Bi1 Cs2 Li1 (space group Cmcm), substitutional Te on the Bi site (TeBi), 1 in every 8 substituted
functional: HSE06
calculated max. energy gap near EF: 0.857 eV
calculated energy gap between occupied and unoccupied states: 0.000 eV

Fe2Pt2Ni3 (space group I4/mmm), (101) surface, 7.8 Å film
functional: r2SCAN
net magnetization: 1.30 μB per atom

La2 Sr1 (space group P-3m1), (10-10) face, 6.6 Å thick film
functional: r2SCAN+SOC
density of states within about 0.2 eV of the Fermi energy: 1.501 states/eV per atom

ordered Sn0.1875Si0.3125Ge0.5 (space group R3m), substitutional As on the Ge site (AsGe) (site 5 of 8), 1 in every 24 substituted
functional: BEEF-vdW
remark: doubtful: it includes the strain energy of another functional's geometry
ΔE_sub: 0.56 eV

Cu1 S4 Zr2 (space group I41/amd), substitutional Cd on the Cu site (CdCu), 1 in every 4 substituted
functional: HSE06
remark: doubtful: it includes the strain energy of another functional's geometry
ΔE_sub: 0.51 eV

Al3 Hf3 Ni1 Pt2 (space group P31m), neutral Ni-on-Pt antisite defect (NiPt), 27-atom simulation cell
functional: r2SCAN
average displacement of first-nearest-neighbor atoms away from the defect site: -0.054 Å
max. displacement of host atoms: 0.081 Å

ordered Cd0.625Hg0.375Te (space group Cm), substitutional Zn on the Hg site (ZnHg) (site 1 of 3), 1 in every 6 substituted
functional: HISS
calculated max. energy gap near EF: 1.157 eV
calculated energy gap between occupied and unoccupied states: 1.157 eV

Cd5 Hg3 Se4 Te4 (space group Pm), substitutional As on the Te site (AsTe) (site 1 of 4), 1 in every 8 substituted
functional: vdW-DF-C09
remark: doubtful: it includes the strain energy of another functional's geometry
ΔE_sub: 1.20 eV